[HSE06 on r2SCAN geometries] amorphous InGaZnO4 generated with a cooling rate of 3 K/ps, Ga atom (bonded to 4 O; 3.99 Å from the defect) at interstitial H (charge +1; as a hydroxyl; nearest metals Zn at 2.3 Å, Ga at 2.4 Å, In at 2.5 Å, In at 2.8 Å and Zn at 3.0 Å) (remark: such values missed their lab check; a learned potential made the glass; includes a lasting rearrangement of the glass): ⁷¹Ga C_Q = 24.8 MHz
[r2SCAN] amorphous Ga2O3, Ga atom (bonded to 6 O; 3.27 Å from the defect) at an O vacancy holding two H (charge +2; as one H on metal and a hydroxyl; the missing O was bonded to 3 Ga; nearest metals Ga at 1.8 Å, Ga at 1.8 Å, Ga at 2.6 Å, Ga at 3.1 Å and Ga at 3.5 Å) (remark: such values missed their lab check; a learned potential made the glass): ⁷¹Ga C_Q = 7.3 MHz, asymmetry parameter η of the electric field gradient tensor = 0.39
[LAK on r2SCAN geometries] In-Ga-Zn oxide (amorphous, 2:1:1 metal atomic ratio), Ga atom (with a share of the trapped electrons; neighbours O at 1.88, 1.92 and 1.99 Å; nearest metal Zn at 2.55 Å; 1.58 Å from the defect) at an O vacancy holding one H (charge -1; as H on metal; the missing O was bonded to 1 Ga and 2 Zn; nearest metals Zn at 1.6 Å, Ga at 1.6 Å, Zn at 2.2 Å, Zn at 2.6 Å and In at 3.3 Å) (remark: such values missed their lab check; a learned potential made the glass; the structure isn't a minimum in HSE06; it may ionize in a larger cell; metals trap two of the electrons, and in HSE06 such forms are almost never as stable as charge +1): ⁷¹Ga C_Q = -20.8 MHz, asymmetry parameter η of the electric field gradient tensor = 0.77